harmonic transition-state theory on rev-vdW-DF2 predicts that the reaction SiCl2* → SiCl* + Cl* on Ni/Si-terminated NiSi(010) (axes b < a < c) (remark: this method missed its lab check on barriers; the surface itself rearranges) has a log10 kf(200 °C) in s⁻¹ of 8.3, a log10 kf(300 °C) in s⁻¹ of 9.1, a log10 kf(400 °C) in s⁻¹ of 9.6, a log10 of the reverse reaction rate per site in s⁻¹ at unit coverages and 300 °C of 5.6 and a log10 of the reaction probability per gas-surface collision at 300 °C of 0.0. harmonic transition-state theory on optB88-vdW//rev-vdW-DF2 predicts that the decomposition of chemisorbed or physisorbed Al(CH3)2Cl2 to surface-bound Al(CH3)2Cl and Cl on Al/Sc-terminated Al3Sc(111) (remark: the same calculation in rev-vdW-DF2 missed its lab check on barriers) has a log10 kf(200 °C) in s⁻¹ of 11.1, a log10 kf(300 °C) in s⁻¹ of 11.3, a log10 kf(400 °C) in s⁻¹ of 11.5 and a log10 of the reverse reaction rate per site in s⁻¹ at unit coverages and 300 °C of 8.9. harmonic transition-state theory on rev-vdW-DF2 predicts that the reaction Hacac* → acac* + H* on Ru(0001) (Hacac: acetylacetone (enol), acac: acetylacetonate) (remark: this method missed its lab check on barriers) has a log10 kf(200 °C) in s⁻¹ of 8.2, a log10 kf(300 °C) in s⁻¹ of 9.1, a log10 kf(400 °C) in s⁻¹ of 9.7, a log10 of the reverse reaction rate per site in s⁻¹ at unit coverages and 300 °C of 3.2 and a log10 of the reaction probability per gas-surface collision at 300 °C of 0.0. harmonic transition-state theory on r2SCAN+rVV10//rev-vdW-DF2 predicts that the reaction Mo((CH3)3CN)2Cl2* + Si(CH3)3* → Mo((CH3)3CN)2Cl* + SiCl(CH3)3* on Mo(110) (remark: the same calculation in rev-vdW-DF2 missed its lab check on barriers) has a base-10 logarithm of the per-site forward rate constant in s⁻¹ at 200 °C and unit coverages of -9.9, a base-10 logarithm of the per-site forward rate constant in s⁻¹ at 300 °C and unit coverages of -5.7, a base-10 logarithm of the per-site forward rate constant in s⁻¹ at 400 °C and unit coverages of -2.7 and a log10 of the reverse reaction rate per site in s⁻¹ at unit coverages and 300 °C of 7.0. harmonic transition-state theory on optB88-vdW//rev-vdW-DF2 gives the elementary step O2* → 2 O* on IrAl(110) with mixed Al/Ir termination (remark: the same calculation in rev-vdW-DF2 missed its lab check on barriers; it probably has a faster way to split; the saddle is mainly another motion than the bond's breaking) a log10 kf(200 °C) in s⁻¹ of 12.0, a log10 kf(300 °C) in s⁻¹ of 12.1, a log10 kf(400 °C) in s⁻¹ of 12.2, a log10 of the reverse reaction rate per site in s⁻¹ at unit coverages and 300 °C of -26.4 and a log10 of the reaction probability per gas-surface collision at 300 °C of 0.0. harmonic transition-state theory on rev-vdW-DF2 gives the reaction Mo(N(CH3)2)4(NH2)* → Mo(HN(CH3)2)(N(CH3)2)3(NH)* on Mo/N-terminated β-Mo2N(001) (remark: this method missed its lab check on barriers) a log10 kf(200 °C) in s⁻¹ of 1.1, a log10 kf(300 °C) in s⁻¹ of 3.1, a log10 kf(400 °C) in s⁻¹ of 4.5 and a log10 of the reverse rate constant in s⁻¹ at 300 °C of 0.3. harmonic transition-state theory on RPBE//rev-vdW-DF2 gives Cu(C2H5)* → Cu* + C2H5* on the Cu(111) surface a log10 kf(200 °C) in s⁻¹ of 4.0, a log10 kf(300 °C) in s⁻¹ of 5.4, a log10 kf(400 °C) in s⁻¹ of 6.4 and a log10 of the reverse reaction rate per site in s⁻¹ at unit coverages and 300 °C of 11.1. harmonic transition-state theory on optB88-vdW//rev-vdW-DF2 gives NH* → H* + N* on Rh(111) (remark: the same calculation in rev-vdW-DF2 missed its lab check on barriers) a log10 kf(200 °C) in s⁻¹ of 1.7, a log10 kf(300 °C) in s⁻¹ of 3.8, a log10 kf(400 °C) in s⁻¹ of 5.3 and a log10 of the reverse reaction rate per site in s⁻¹ at unit coverages and 300 °C of 4.0. harmonic transition-state theory on rev-vdW-DF2 gives the reaction TiNF3* + H* → TiNF2* + HF* on N/Ti-terminated TiN(100) (remark: this method missed its lab check on barriers; freeing the products takes more than this barrier; a reactant or product has no intact minimum) a base-10 logarithm of the per-site forward rate constant in s⁻¹ at 200 °C and unit coverages of -3.9, a base-10 logarithm of the per-site forward rate constant in s⁻¹ at 300 °C and unit coverages of -0.9 and a base-10 logarithm of the per-site forward rate constant in s⁻¹ at 400 °C and unit coverages of 1.3. harmonic transition-state theory on optB88-vdW//rev-vdW-DF2 gives *MoOI3 → *MoOI2 + *I on Mo3Si(110) (Si-terminated) (remark: the same calculation in rev-vdW-DF2 missed its lab check on barriers) a log10 kf(200 °C) in s⁻¹ of 10.6, a log10 kf(300 °C) in s⁻¹ of 10.9, a log10 kf(400 °C) in s⁻¹ of 11.2 and a log10 of the reverse reaction rate per site in s⁻¹ at unit coverages and 300 °C of 8.5. harmonic transition-state theory on rev-vdW-DF2 gives CHCCCH_ads → 2 CHC_ads on IrSi(011) (Si-term., b < a < c) (remark: this method missed its lab check on barriers; the barrier may be too low, as DFT didn't follow the whole path) a log10 kf(200 °C) in s⁻¹ of -4.8, a log10 kf(300 °C) in s⁻¹ of -1.5, a log10 kf(400 °C) in s⁻¹ of 0.8, a log10 of the reverse reaction rate per site in s⁻¹ at unit coverages and 300 °C of 3.7 and a log10 of the reaction probability per gas-surface collision at 300 °C of 0.0. harmonic transition-state theory on RPBE//rev-vdW-DF2 predicts that *AlHCl2 → *AlCl2 + *H on Al3Ta(110) (Al-terminated) has a log10 kf(200 °C) in s⁻¹ of 7.0, a log10 kf(300 °C) in s⁻¹ of 8.2, a log10 kf(400 °C) in s⁻¹ of 9.1 and a log10 of the reaction probability per gas-surface collision at 300 °C of 0.0. harmonic transition-state theory on rev-vdW-DF2 gives the reaction Ir(CH3C(O)CC(CH3)O)* → Ir* + CH3C(O)CC(CH3)O* on Ir(211) (remark: this method missed its lab check on barriers; no saddle, and the path may rise further) a log10 kf(200 °C) in s⁻¹ of 6.5, a log10 kf(300 °C) in s⁻¹ of 7.5, a log10 kf(400 °C) in s⁻¹ of 8.3 and a log10 of the reverse reaction rate per site in s⁻¹ at unit coverages and 300 °C of 5.9. harmonic transition-state theory on optB88-vdW//rev-vdW-DF2 gives the reaction of adsorbed TaNF4 with adsorbed H to form adsorbed TaNF3 and HF on the N-terminated (10-11) surface of ε-TaN (remark: the same calculation in rev-vdW-DF2 missed its lab check on barriers; a lower path, on which other bonds change too, may exist; a much lower path may exist; a reactant or product has no intact minimum) a base-10 logarithm of the per-site forward rate constant in s⁻¹ at 200 °C and unit coverages of -13.5, a base-10 logarithm of the per-site forward rate constant in s⁻¹ at 300 °C and unit coverages of -8.8 and a base-10 logarithm of the per-site forward rate constant in s⁻¹ at 400 °C and unit coverages of -5.5. harmonic transition-state theory on optB88-vdW//rev-vdW-DF2 predicts that O–P bond scission of PO* to O* + P* over the Al termination of Al3Ti(110) (remark: the same calculation in rev-vdW-DF2 missed its lab check on barriers; the saddle is mainly another motion than the bond's breaking) has a log10 kf(200 °C) in s⁻¹ of 11.3, a log10 kf(300 °C) in s⁻¹ of 11.6, a log10 kf(400 °C) in s⁻¹ of 11.8 and a log10 of the reverse reaction rate per site in s⁻¹ at unit coverages and 300 °C of -3.7. harmonic transition-state theory on r2SCAN+rVV10//rev-vdW-DF2 predicts that CH2CHC(ads) → CHCHC(ads) + H(ads) on HfSi(210) (Si termination, b < c < a setting) (remark: the same calculation in rev-vdW-DF2 missed its lab check on barriers) has a log10 kf(200 °C) in s⁻¹ of 2.6, a log10 kf(300 °C) in s⁻¹ of 4.4, a log10 kf(400 °C) in s⁻¹ of 5.6 and a log10 of the reverse reaction rate per site in s⁻¹ at unit coverages and 300 °C of 5.1.